DFT results

compound, space group, functional, result
BaSnF4, R-3m, r2SCAN meta-GGA, hole effective mass in the ab plane 2.5 m₀
Rb7DyFe6O2(PO4)8, P-1, r2SCAN+U, hole effective mass at 21 degrees from the direction perpendicular to the ab plane 37 m₀
Hg₃VSe₂F₆, C2/m, r2SCAN+U+rVV10, hole eff. mass (22° from [10−1]) 14 m₀; effective hole mass parallel to b 30 m₀; hole eff. mass (27° from [101]) 33 m₀
rubidium silver yttrium fluoride (Rb₂AgYF₆), P2₁/c, r2SCAN meta-GGA, hole effective mass m_h* normal to the (001) plane 3.3 m₀; effective hole mass parallel to b 9.8 m₀; effective hole mass parallel to a 9.9 m₀
CaPdGeO₅, C2/c, r2SCAN meta-GGA, hole effective mass along c 0.88 m₀; effective hole mass parallel to b 5.7 m₀; m_h* normal to the bc plane 12 m₀
C₆H₁₅NO₂, P-1, r2SCAN+rVV10, effective mass of holes at 3° to the a-axis 2.4 m₀; hole eff. mass (2° from [011]) 29 m₀
calcium titanate, R-3c, r2SCAN meta-GGA, hole effective mass in the ab plane 2.3 m₀; hole effective mass along c 2.8 m₀
LaInO3, P63cm, r2SCAN meta-GGA, hole effective mass in the ab plane 6.8 m₀; hole effective mass along c 2.8 m₀
MgFe₃Cr₂V(PO₄)₆, P1, r2SCAN+U, hole eff. mass (7° from [101]) 6.6 m₀; hole effective mass at 15° from the normal to the ac plane 42 m₀
cesium lead zinc oxide (Cs₂PbZnO₄), I-4, r2SCAN meta-GGA, hole effective mass in the ab plane 2.8 m₀; hole effective mass along c 1.2 m₀
NiCr(PO4)2, P21/m, r2SCAN+U, hole effective mass along c 3.2 m₀; effective hole mass parallel to a 5.3 m₀
La2Bi2Ti3O12, Fmm2, r2SCAN meta-GGA, effective hole mass parallel to a 1.6 m₀; hole effective mass along c 1.7 m₀